compound & case & theory & remark & lowest single-hop barrier, charge +1, proton hopping to another O [eV] \\
\hline
interstitial H in amorphous InGaZnO4 of low density (5.53 g/cm³) & mean over 4 sites with 2 In around the hydroxyl's O & HSE06 & a learned potential made the glass; not checked against measurements & 0.92 \\
interstitial H in amorphous In-Ga-Zn-O with an In:Ga:Zn atomic ratio of 1:3:2 & mean value over the sites & HISS & a learned potential made the glass; not checked against measurements & 0.75 \\